Formula, Case, Theory, Remark, Result
"H-capped silicon (100)-(2×1) surface, one H on each atom of the dimers", "reaction Mo(CO)6 → Mo(CO)5* + CO, simulation cell cross-section 1.18 nm²", HSE06-D3(BJ)//r²SCAN+rVV10, r2SCAN+rVV10 missed its lab check on barriers, activation barrier from the adsorbed state 1.39 eV; apparent barrier (transition state vs. separated reactants) 0.84 eV
Al(111) with a terrace H coverage of 0.9 nm⁻², "etch step *AlH2 + *H → AlH3(g) (the Al is an adatom, and takes H from the terrace), 1.10 nm^2 surface supercell", RPBE//r²SCAN+rVV10, not checked against measurements; a higher saddle may lie on the way; the saddle may be that of another motion, "reaction barrier -0.02 eV; Ea,rev (from the adsorbed products) 0.53 eV; overall activation energy with desorption included, taken as the largest climb from any state to a later one 0.93 eV"
β-Si3N4(0001) with 6.0 NH2 and 6.0 NH per nm², "reaction N-SiH3* + NH3 → N-SiH2(NH2)* + H2 (co-reactant's ligand exchange; following N-H* + SiH3(NiPr2) → N-SiH3* + HNiPr2; the grafted Si is bonded to one NH of the surface), 1.50 nm² cell", rev-vdW-DF2//r²SCAN+rVV10, r2SCAN+rVV10 missed its lab check on barriers, activation energy from the adsorbed state 1.37 eV; apparent activation energy (TS relative to the separated reactants) 1.14 eV; activation energy of the reverse reaction starting from the adsorbed products 1.68 eV
Mo(110) (clean surface), "reaction Mo(C6H6)2 → C12H11Mo* + H* (by C-H scission) at a full inhibitor layer of bis(dimethylamino)dimethylsilane (bound by SiMe2(NMe2)2 → SiC6H17N2* + ½ H2; 2.0 per nm²), simulation cell cross-section 1.54 nm²", r²SCAN+rVV10, "not checked against measurements; an unconfirmed saddle; the inhibitors move aside, over an unknown barrier", activation barrier from the adsorbed state 1.89 eV
"a-SiN:H ([H] = 20 at.%, cell composition Si₄₄N₆₂H₂₆)", "reaction Si-N + CH3OH → Si-OCH3 + H-N of one molecule with one Si-N bond, averaged over 3 representative bonds", r²SCAN on r²SCAN+rVV10 geometries, "barely checked against measurements; the glass is a bond-switching model; probably about 0.2 eV too low, to judge by coupled cluster on molecules; many such bonds gave no path; at some sites the attacked bond doesn't fully break; a higher saddle may lie on the way; at some sites it includes the molecule's move from another atom, where it may react more easily", ΔE‡ relative to the molecule's lowest minimum beside the bond 1.86 eV
"hydroxylated monoclinic ZrO2(-111), with 4.5 bridging OH per nm²", "reaction C6H11O* + H2O → C6H12O + OH* at a full inhibitor layer of 3-hexyne (bound by hexyne + H* → C6H11*; 3.0 per nm²), 1.33 nm² cell", rev-vdW-DF2//r²SCAN+rVV10, r2SCAN+rVV10 missed its lab check on layers' densities and losses; the top comes before the co-reactant splits, activation barrier from the adsorbed state 1.47 eV; apparent barrier (transition state vs. separated reactants) 0.37 eV
TiN(111) + 1 ML O (next-layer N sites) + 1/3 ML H (on O), "reaction O-H* + Ru(chd)(CO)3 → O-Ru(CO)3(chd·H)* (Ru(chd)(CO)3 = tricarbonyl(1,3-cyclohexadiene)ruthenium), simulation cell cross-section 0.93 nm²", rev-vdW-DF2//r²SCAN+rVV10, r2SCAN+rVV10 missed its lab check on barriers, activation barrier from the adsorbed state 2.22 eV; apparent barrier (transition state vs. separated reactants) 1.48 eV
amorphous Al₂O₃ surface with an OH density of 7.2 nm⁻², "reaction SiPh(OMe)3 → SiPh(OMe)2* + OMe* (SiPh(OMe)3 = trimethoxy(phenyl)silane), simulation cell cross-section 2.22 nm²", optB88-vdW//r²SCAN+rVV10, r2SCAN+rVV10 missed its lab check on barriers; one patch of a glass that a learned potential made; the slab has a lower form, activation barrier from the adsorbed state 1.19 eV; apparent barrier (transition state vs. separated reactants) -0.64 eV
amorphous SiO₂ surface with an OH density of 4.1 nm⁻², "etch step (*O)2SiF(OH) + HF(g) + H2O(g) → (*O)SiF2(OH) + *OH + H2O(g) (HF breaking the Si-O back bond, with H2O as the proton's relay), one Si at the site coordinated before the step to F at 1.59 Å and O at 1.59, 1.61 and 1.63 Å, 1.45 nm² simulation cell", RPBE//r²SCAN+rVV10, "r2SCAN+rVV10 missed its lab check on barriers; one patch of a glass that a learned potential made; one site of one small amorphous model; the reference surface relaxed to a lower form; the surface is metastable, as it has a lower form", Ea (relative to an intermediate) 0.18 eV; energy of the transition state relative to the isolated reactants 0.05 eV; energy barrier of the back reaction from an intermediate 0.35 eV
adsorbate-free AlN(101̄0), "reaction In(CH3)3(g) → In(CH3)2* + CH3* (dissociative adsorption; In(CH3)2 goes to the N atom and CH3 to the Al atom) at two bonded surface atoms (bare Al and bare N), periodic surface cell, 1.23 nm²", r²SCAN+rVV10, this method missed its lab check on barriers; a lower path may exist; no saddle was found, activation energy relative to the initial point of the path 0.00 eV
otherwise H-covered Ge(001)-2×1, "reaction Ge2H6(g) → GeH3* + GeH3* (dissociative adsorption; GeH3 goes to the Sn atom and GeH3 to the Ge atom) at the two atoms of one dimer (bare Ge and bare Sn), 2.56 nm² cell", HSE06-D3(BJ)//r²SCAN+rVV10, r2SCAN+rVV10 missed its lab check on barriers; a lower path may exist, activation energy from the adsorbed state 1.23 eV; apparent activation energy (TS relative to the separated reactants) 0.49 eV; energetic span of the reaction path (largest rise from any state to a later one) 1.23 eV
clean Si₀.₅Ge₀.₅(001)-(2×1) strained to Si (−2.0%), "reaction SiH2Cl2(g) → SiHCl2* + H* (dissociative adsorption) at the two atoms of one dimer (bare Si and bare Si), periodic surface cell, 2.36 nm²", HSE06-D3(BJ)//r²SCAN+rVV10, r2SCAN+rVV10 missed its lab check on barriers; one random arrangement of the alloy, activation energy from the adsorbed state 0.29 eV; apparent activation energy (TS relative to the separated reactants) -0.34 eV; barrier for the reverse reaction 2.11 eV; energetic span of the reaction path (largest rise from any state to a later one) 0.29 eV